Q: What does PET-OMAD-S (machine-learned potential) give for In2Al3AsP4 in R3m?
A: The formation energy from the elements is -0.38 eV atom⁻¹.

Task: estimate the r2SCAN meta-GGA result for BeHg3S4 in I-42m.
Answer: formation energy from the elements -0.46 eV atom⁻¹

Q: What does TM give for tetragonal InNi2Si2 in #139?
A: The formation energy from the elements is -0.23 eV atom⁻¹.

Task: estimate the MACE-MPA-0 (machine-learned potential) result for tetragonal YTiIr2Al in #119.
Answer: formation energy from the elements -0.89 eV atom⁻¹

Task: estimate the PET-OMat-S (machine-learned potential) result for tetragonal AgCd2GaS4 in #121.
Answer: formation energy from the elements -0.58 eV atom⁻¹

Task: estimate the MACE-MPA-0 (machine-learned potential) result for tetragonal Ca4HgO5 in #87.
Answer: formation energy from the elements -2.55 eV atom⁻¹

Q: What does PET-MAD-S 1.6 (machine-learned potential) give for hexagonal Ti2TaCu6 in #191?
A: The formation energy from the elements is -0.05 eV atom⁻¹.

Q: What does DFT (PBEsol) give for Ba2ZrNbO6 in Fm-3m?
A: The formation energy from the elements is -3.16 eV atom⁻¹.

Q: What does DFT-LDA give for orthorhombic In4GaP4As in #44 (remark: doubtful: it includes the strain energy of another functional's geometry)?
A: The formation energy from the elements is -0.23 eV atom⁻¹.

Q: What does BEEF-vdW give for monoclinic RbLiZnS2 in #15?
A: The formation energy from the elements is -1.18 eV atom⁻¹.

Q: What does r²SCAN+SOC give for tetragonal Cu2IrAg in #123?
A: The formation energy from the elements is 0.16 eV atom⁻¹.

Task: estimate the MACE-MPA-0 (machine-learned potential) result for Zn4SnSiO8 in I-4.
Answer: formation energy from the elements -1.84 eV atom⁻¹